Calculated properties

intermetallic Sr$_{2}$NiCu$_{3}$ (space group #69) / r2SCAN meta-GGA / electron occupation of the 3d subshell per nickel atom 9.1 / centre of gravity of the occupied Ni 3d states with respect to the Fermi energy -1.18 eV / electron occupation of the 3d subshell per copper atom 9.8 / centre of gravity of the occupied Cu 3d states with respect to the Fermi energy -2.91 eV